DFT results

Sc2Ir4AlSi3 (P-4m2) by r2SCAN => imaginary part of the interband dielectric function at 3 eV 16, imaginary part of the interband dielectric function at 5 eV 7.1
Sc6IrSe2 (P-62m) by r2SCAN => imaginary part of the interband dielectric function at 0.5 eV 59, imaginary part of the interband dielectric function at 0.75 eV 36, imaginary part of the interband dielectric function at 1 eV 28, imaginary part of the interband dielectric function at 1.25 eV 29, imaginary part of the interband dielectric function at 1.5 eV 25, imaginary part of the interband dielectric function at 2 eV 15
CaMgRu2Ge2 (P4mm) by r2SCAN => imaginary part of the interband dielectric function at 0.5 eV 5.5, imaginary part of the interband dielectric function at 0.75 eV 8.1, imaginary part of the interband dielectric function at 1 eV 16, imaginary part of the interband dielectric function at 1.25 eV 28, imaginary part of the interband dielectric function at 1.5 eV 22, imaginary part of the interband dielectric function at 2 eV 17
SrMg4Ga2 (Cmmm) by r2SCAN => imaginary part of the interband dielectric function at 3 eV 11, imaginary part of the interband dielectric function at 5 eV 2.3
CaScSn2 (Amm2) by r2SCAN => imaginary part of the interband dielectric function at 0.5 eV 22, imaginary part of the interband dielectric function at 0.75 eV 27, imaginary part of the interband dielectric function at 1 eV 15, imaginary part of the interband dielectric function at 1.25 eV 11, imaginary part of the interband dielectric function at 1.5 eV 11, imaginary part of the interband dielectric function at 2 eV 14
Zr2VN2 (C2/m) by r2SCAN => imaginary part of the interband dielectric function at 0.5 eV 43, imaginary part of the interband dielectric function at 0.75 eV 38, imaginary part of the interband dielectric function at 1 eV 38, imaginary part of the interband dielectric function at 1.25 eV 29, imaginary part of the interband dielectric function at 1.5 eV 21, imaginary part of the interband dielectric function at 2 eV 19
TiNbMoGa (P4mm) by r2SCAN => imaginary part of the interband dielectric function at 3 eV 22, imaginary part of the interband dielectric function at 5 eV 13
CoIn2 (P4/mmm) by r2SCAN => imaginary part of the interband dielectric function at 3 eV 17, imaginary part of the interband dielectric function at 5 eV 8.6
Sc3Cu8Zn (R3m) by r2SCAN => imaginary part of the interband dielectric function at 0.5 eV 105, imaginary part of the interband dielectric function at 0.75 eV 66, imaginary part of the interband dielectric function at 1 eV 38, imaginary part of the interband dielectric function at 1.25 eV 26, imaginary part of the interband dielectric function at 1.5 eV 18, imaginary part of the interband dielectric function at 2 eV 19
MgNi2In (P63/mmc) by r2SCAN => imaginary part of the interband dielectric function at 3 eV 9.9, imaginary part of the interband dielectric function at 5 eV 7.4
CaPt3Al6 (P21/m) by r2SCAN => imaginary part of the interband dielectric function at 0.5 eV 64, imaginary part of the interband dielectric function at 0.75 eV 38, imaginary part of the interband dielectric function at 1 eV 28, imaginary part of the interband dielectric function at 1.25 eV 19, imaginary part of the interband dielectric function at 1.5 eV 17, imaginary part of the interband dielectric function at 2 eV 15
Pd6In2Te (P-62m) by r2SCAN => imaginary part of the interband dielectric function at 3 eV 9.2, imaginary part of the interband dielectric function at 5 eV 5.3
Ca5Cu2Sn5 (Immm) by r2SCAN => imaginary part of the interband dielectric function at 0.5 eV 37, imaginary part of the interband dielectric function at 0.75 eV 24, imaginary part of the interband dielectric function at 1 eV 24, imaginary part of the interband dielectric function at 1.25 eV 17, imaginary part of the interband dielectric function at 1.5 eV 11, imaginary part of the interband dielectric function at 2 eV 14
MgNi4B (P6/mmm) by r2SCAN => imaginary part of the interband dielectric function at 0.5 eV 89, imaginary part of the interband dielectric function at 0.75 eV 49, imaginary part of the interband dielectric function at 1 eV 46, imaginary part of the interband dielectric function at 1.25 eV 30, imaginary part of the interband dielectric function at 1.5 eV 22, imaginary part of the interband dielectric function at 2 eV 18
titanium monosulphide (Pnma) by r2SCAN => imaginary part of the interband dielectric function at 0.5 eV 52, imaginary part of the interband dielectric function at 0.75 eV 45, imaginary part of the interband dielectric function at 1 eV 39, imaginary part of the interband dielectric function at 1.25 eV 25, imaginary part of the interband dielectric function at 1.5 eV 20, imaginary part of the interband dielectric function at 2 eV 16
Sr2Ir2Zn3 (C2/m) by r2SCAN => imaginary part of the interband dielectric function at 0.5 eV 77, imaginary part of the interband dielectric function at 0.75 eV 51, imaginary part of the interband dielectric function at 1 eV 28, imaginary part of the interband dielectric function at 1.25 eV 25, imaginary part of the interband dielectric function at 1.5 eV 21, imaginary part of the interband dielectric function at 2 eV 13